Computed values

crystal	symmetry	system	theory	mean nearest neighbour distances (Ni–Ge) [Å]	mean nearest neighbour distances (Ni–Ga) [Å]
Ni3Ge0.5Ga0.5	Pm-3m	configurationally random alloy	r²SCAN	2.50	2.50